{"compound": "CuScSnTe3", "space_group": "Cmcm", "method": "r2SCAN+SOC", "valence-band spin-splitting energy [meV]": 0.00, "VB spin-splitting coefficient α [eV Å]": 0.00, "conduction-electron spin splitting [meV]": 0.00, "conduction-band spin-splitting coefficient α [eV Å]": 0.00}
{"compound": "Li4PdSnO6 (lithium palladium tin oxide)", "space_group": "#5", "method": "r2SCAN+SOC", "valence-band spin-splitting energy [meV]": 18, "conduction-electron spin splitting [meV]": 0.00}
{"compound": "HgC3NH4Cl2", "space_group": "#2", "method": "r2SCAN+SOC", "valence-band spin-splitting energy [meV]": 0.00, "VB spin-splitting coefficient α [eV Å]": 0.00, "conduction-electron spin splitting [meV]": 0.00, "conduction-band spin-splitting coefficient α [eV Å]": 0.00}
{"compound": "Ga2SiF6", "space_group": "#225", "method": "r2SCAN+SOC", "valence-band spin-splitting energy [meV]": 0.00, "VB spin-splitting coefficient α [eV Å]": 0.00, "conduction-electron spin splitting [meV]": 0.00, "conduction-band spin-splitting coefficient α [eV Å]": 0.00}
{"compound": "NaLiPbSe2 (sodium lithium lead selenide)", "space_group": "#12", "method": "r2SCAN+SOC", "valence-band spin-splitting energy [meV]": 0.00, "VB spin-splitting coefficient α [eV Å]": 0.00, "conduction-electron spin splitting [meV]": 0.00, "conduction-band spin-splitting coefficient α [eV Å]": 0.00}
{"compound": "Ba3SiS5", "space_group": "#62", "method": "r2SCAN+SOC", "valence-band spin-splitting energy [meV]": 0.00, "VB spin-splitting coefficient α [eV Å]": 0.00, "conduction-electron spin splitting [meV]": 0.00, "conduction-band spin-splitting coefficient α [eV Å]": 0.00}
{"compound": "ThGeO4 (thorium orthogermanate)", "space_group": "#141", "method": "r2SCAN+SOC", "valence-band spin-splitting energy [meV]": 0.00, "VB spin-splitting coefficient α [eV Å]": 0.00, "conduction-electron spin splitting [meV]": 0.00, "conduction-band spin-splitting coefficient α [eV Å]": 0.00}
{"compound": "C7H12Cl3NO4", "space_group": "#2", "method": "r2SCAN+SOC", "valence-band spin-splitting energy [meV]": 0.00, "VB spin-splitting coefficient α [eV Å]": 0.00, "conduction-electron spin splitting [meV]": 0.00, "conduction-band spin-splitting coefficient α [eV Å]": 0.00}